r2SCAN+rVV10 run on V_O near the SiO₂/polar-face 4H-SiC interface (model 3), 0.6 Å into the amorphous SiO2 from interface 2, the C face, (000-1), of 4H-SiC against SiO2, total charge 0, reaction: Si-C + H2 → Si-H + H-C (remark: one path at one site in one model; may include a change elsewhere in the stack; not checked against measurements) finished: forward barrier = 2.75 eV, reverse barrier = 2.22 eV, reaction energy (final less initial state) = 0.53 eV
LAK on r2SCAN geometries run on amorphous In-Zn oxide (In:Zn = 1:1), O atom (bonded to 2 In and 2 Zn; 3.53 Å from the defect) at an O vacancy (charge +2; the missing O was bonded to 1 In and 2 Zn; nearest metals Zn at 2.0 Å, In at 2.1 Å, Zn at 2.4 Å, Zn at 3.4 Å and Zn at 3.4 Å) (remark: such values missed their lab check; a learned potential made the glass; includes a lasting rearrangement of the glass) finished: quadrupole coupling C_Q of ¹⁷O = -3.08 MHz
r2SCAN+rVV10 run on α-cristobalite SiO₂(101) with a single-silanol density of 4.9 nm⁻², band of the rock of CH3 bonded to C (mixed with the rock of CH2 bonded to C and N; the highest in wavenumber of 3 such; one mode per cell) at the reacting site after the step O-H* + SiMe3(NEt2) → O-SiMe2(NEt2)* + CH4, in-plane cell area of 1.6 nm² (remark: such values missed their lab check in r2SCAN+rVV10; the product may have lower forms) finished: harmonic wavenumber = 1208 cm-1
LAK ΔSCF on r2SCAN geometries run on a-InGaO (In:Ga = 1:2), random atom, non-defective (remark: not checked against measurements; a learned potential made the glass) finished: core-level Ga 2p binding-energy shift (relative to its element's mean in the defect-free film, mean over 16 sites) = -0.12 eV, core-level Ga 2p binding-energy shift (relative to its element's mean in the defect-free film, lowest of 16 sites) = -0.53 eV, core-level Ga 2p binding-energy shift (relative to its element's mean in the defect-free film, highest of 16 sites) = 0.33 eV, scatter (1σ) of the core-level Ga 2p binding-energy shift (over 16 sites) = 0.25 eV, core-level Ga 2p binding-energy shift (relative to its element's mean in the defect-free film, mean over the 7 sites where it's bonded to 4 O) = -0.17 eV, core-level Ga 2p binding-energy shift (relative to its element's mean in the defect-free film, mean over the 8 sites where it's bonded to 5 O) = -0.08 eV
DD-r2SCAN run on bixbyite In2O3 (Ia-3), Sn on In's site next to a vacancy of In, on the In site with 6 O neighbours at a mean 2.18 Å and the In site with 6 O neighbours at a mean 2.19 Å, net spin 1 μB at charge -1 and 0 μB at charge -2, in a metastable form at charge -2 (remark: one charge is never the lowest (negative U); such barriers missed their lab check, and real ones can be far lower) finished: classical capture barrier from the configuration-coordinate curves (electron capture at charge -1) = 0.00 eV, Marcus capture barrier (electron capture at charge -1) = 0.01 eV
r2SCAN+rVV10 run on trisilylamine adsorbed on hydroxylated wurtzite ZnO(0001), with 5.6 bridging OH per nm², associative (non-dissociative) adsorption at 0.92 nm⁻² (remark: not checked against measurements; the slab has an unscreened polarization field; at best metastable, as a reacted form is lower in r2SCAN+rVV10; a bond of the surface opens) finished: adsorption energy (negative if bound) = -1.64 eV
B3LYP-D4/C-PCM run on the second transition state in the aqueous cleavage of the Si-C bond of SiF3-CH2SiH3 (a cluster model of SiC or SiCO) by two HF, 3 further explicit waters, etchant at 1 mol/L, its parts already together, associative path; at this point: Si-F forms, Si-C breaks and H transfer finished: Si-C distance (bond to the leaving group) = 1.981 Å, magnitude of the imaginary frequency = 863 cm-1, Si-F distance (forming bond) = 2.869 Å, angle between the forming bond and the bond to the leaving group = 61 degrees
RPBE//rev-vdW-DF2 run on bond scission of adsorbed CF₃CO that gives CCF₃* and O* on iridium (100) finished: activation barrier from the adsorbed reactant = 0.62 eV
optB88-vdW//rev-vdW-DF2 run on ZrCl₂(ads) → ZrCl(ads) + Cl(ads) on Al-terminated D023-ZrAl₃(110) (remark: this method puts whole depositions too far uphill) finished: reaction energy (each species adsorbed separately) = 0.10 eV
DFT-r2SCAN run on normal Si–Si bond plus one extra Cl atom near the interface of SiO₂ with Si₀.₇₅Ge₀.₂₅(001) pseudomorphically strained to Si, depth in Si₀.₇₅Ge₀.₂₅ = 1.6 Å, relative to interface 1 (remark: one site in one model; shallow levels aren't counted; the passivant doesn't stay bonded at the defect; the defect moves or rebonds away from this site; its depth differs with its charge) finished: stable charge with the Fermi level at the VBM of Si0.75Ge0.25 = 0.00 e, stable charge with the Fermi level at the CBM of Si0.75Ge0.25 = -1 e
r2SCAN-D4//ωB97X-D3(BJ) run on gas-phase protonolysis Al(CH₃CH(CH₃)O)(CH₃)₂ + CH₃SH → Al(CH₃S)(CH₃)₂ + CH₃CH(CH₃)OH (remark: the same calculation in ωB97M-V missed its lab check on activation energies; the saddle lies below the separated products) finished: activation enthalpy at 298 K (from separated reactants, singlet path) = -39.5 kJ/mol
r2SCAN+rVV10//rev-vdW-DF2 run on reaction SiH3CH3* → CH3* + SiH3* on Si-terminated MnP-type RhSi(011) (axes b < a < c) precovered with 8.8 CH3 per nm², in-plane cell area 1.58 nm² (remark: the same calculation in rev-vdW-DF2 missed its lab check on clean surfaces' barriers; the layer has a lower arrangement that the search missed; counts from the reactant's rearranged layer; the top may be too high, as its layer is in a higher form than the reactant's; the search may have missed a lower arrangement of the layer; only an estimate, as no saddle converged; it binds differently on the clean surface) finished: energy of the transition state less that on the clean surface, both relative to the gas = 1.87 eV
HSE06+D3(BJ)//r2SCAN+rVV10 run on 4-atom Fe cluster on clean Si(100), p(2×2) asymmetric-dimer reconstruction, putative global minimum, unreacted with the surface (remark: the same calculation in r2SCAN+rVV10 missed its lab check; an atom lies within the surface; may include a change of the surface itself; the lowest form lies wholly beneath the top layer; the intact adatom is only metastable; another search's cluster is lower in this method; rests on an intact structure that is metastable against reacting with the surface) finished: binding energy per atom against isolated adatoms (positive if bound) = 0.07 eV
HSE06 on r2SCAN geometries run on amorphous In-Ga-Zn-O (In:Ga:Zn = 1:3:2), O atom (bonded to 2 Ga and 1 Zn at 1.84 to 2.01 Å), pristine, quenched model 6 (remark: such values missed their lab check; a learned potential made the glass) finished: quadrupole coupling C_Q of ¹⁷O = 5.72 MHz
rev-vdW-DF2 on r2SCAN+rVV10 geometries run on one Zr atom on a free-standing GaSe monolayer missing one Se atom from its upper face (remark: the same calculation in r2SCAN+rVV10 missed its lab check) finished: energy relative to the free atom (at the transition state for passing through) = -2.92 eV, energy relative to an adatom on the pristine sheet (at the transition state for passing through) = 2.30 eV
DFT-r2SCAN run on amorphous Ga2O3, Ga atom (bonded to 4 O; 2.66 Å from the defect) at an O vacancy holding one H (charge +1; as H on metal; the missing O was bonded to 3 Ga; nearest metals Ga at 1.9 Å, Ga at 2.2 Å, Ga at 2.6 Å, Ga at 2.7 Å and Ga at 2.9 Å) (remark: not checked against measurements; a learned potential made the glass; without the cell's charged background, about 0.2 eV higher per unit of positive charge; with the core hole its sign may differ) finished: initial-state Ga 1s binding-energy shift (relative to its element's mean in the defect-free film) = 0.42 eV, initial-state Ga 1s binding-energy shift (relative to the same atom without the defect) = 0.20 eV
B3LYP-D4/C-PCM run on aqueous SiF3-C≡CH, dash indicates the target bond, before onset of attack finished: Si-C distance (bond to the leaving group) = 1.778 Å
r2SCAN+rVV10 run on amorphous Si:H at 10 at.% H concentration (cell composition H₁₂Si₁₀₈), reaction Si-H + CH3OH → Si-OCH3 + H2 of one molecule with one Si-H bond, typical single bond, r = 1.49 Å, attacked Si (1 H, 3 Si), leaving H (1 Si) (remark: not checked against measurements; a learned potential made the glass; some cells of the glass have a lower form) finished: energy of the molecule beside the bond before it reacts (relative to the free gas and the empty glass) = -0.56 eV
optB88-vdW//rev-vdW-DF2 run on the reaction CHCHCHC* → CCHCHC* + H* on Si-terminated hexagonal MoSi2(10-11) (remark: the same calculation in rev-vdW-DF2 missed its lab check; the surface itself rearranges; a much lower path may exist) finished: activation barrier from the adsorbed reactant = 1.01 eV
ωB97M-V/SMD//B3LYP-D4 run on the aqueous cleavage of the Hf-O bond of Hf(OH)3-OSi(OH)3 (a cluster model of a silicate of Hf) by acid hydrolysis with H3O⁺, 3 further explicit waters, etchant at 1 mol/L, hydrolysis (remark: this method missed its lab check; includes the metal's uptake of water; the metal may hold too few waters; forms with a further bridge, which can be much lower, were left out) finished: Gibbs energy of the transition state relative to the separated reactants (Hf-O breaks, 25 °C) = -11.6 kJ/mol
optB86b-vdW run on bilayer MoSSe along the AbA BcB → AbA CaC sliding path (bottom layer Se-Mo-S, top layer S-Mo-Se, read upward), out-of-plane pressure of 2 GPa, stacking labeled bottom to top, anions in uppercase (remark: not checked against measurements; sensitive to the choice of valence shells) finished: sliding barrier = 29.19 meV per unit cell, sliding barrier per area = 3.240 meV/Å², peak interlayer shear stress = 875 MPa
rev-vdW-DF2 run on Ti(CH3CH(CH3)O)4 adsorbed on Si-terminated C54-TiSi2(111) precovered with 4.4 I per nm², in-plane cell area 1.82 nm² finished: longest C-C bond length within the adsorbate = 1.53 Å, Ti-O bond length within the adsorbate = 1.81 Å, C-O bond length within the adsorbate = 1.42 Å
DD-r2SCAN run on aluminum nitride (AlN), Zn_Al–V_Al center, total spin moment of 2 μB in the -2 charge state and 1 μB in the -3 charge state, with a metastable structure in the -3 charge state (remark: the pair isn't bound at some charges) finished: mass-weighted displacement ΔQ between the charge states (-2/-3) = 1.14 amu^½ Å, largest displacement of an atom between the charge states (-2/-3) = 0.12 Å
rev-vdW-DF2//r2SCAN+rVV10 run on unterminated a-Al₂O₃ slab, etch step COF2(g) → COF (on 1 Al and 1 O) + F (on 1 Al), with the surface's O-Al parted (COF2 breaking its C-F bond), simulation cell of 1.11 nm² (remark: not checked against measurements; one patch of a glass that a learned potential made; the path starts from an adduct; the saddle covers only a later part of the step; the saddle covers only part of the step) finished: reverse barrier = 0.08 eV